- monoclinic Ge1 Pt1 Zr1 (P21/m): BEEF-vdW electronic DOS in a window of about ±0.2 eV centered on the Fermi energy 0.587 states/eV per atom
- CaBiO3 (R3): GGA-PBEsol (remark: doubtful) average electron effective mass 5.56 m0
- trigonal Li2 O2 Sr1 (P-3m1): B1WC calculated electronic band gap 5.6 eV
- cubic F6 Li1 V1 (Fm-3m): PET-MAD-S 1.6 (machine-learned potential) lowest zone-centre optic mode frequency (negative when imaginary) -58.51 cm-1
- orthorhombic Nb1 Ru2 Ta2 W1 (Cmmm): optPBE-vdW electronic DOS in a window of about ±0.2 eV centered on the Fermi energy 0.779 states/eV per atom
- monoclinic Be3 Hg2 Se3 Te2 (Cm): r²SCAN bulk modulus 56 GPa
- orthorhombic Pb3 S1 Se1 Te1 (Cmcm): TPSS (remark: doubtful: it includes the strain energy of another functional's geometry) formation energy referenced to the I4/mmm phases of Pb3SSe2 and Pb3STe2 15.18 meV atom⁻¹
- TiSi2-type RuAl2, +0.5% biaxial strain in the (100) plane: r²SCAN+SOC ΔE vs. the undeformed cell 0.877 meV atom⁻¹, mean in-plane normal stress in the tension-positive convention 2.024 GPa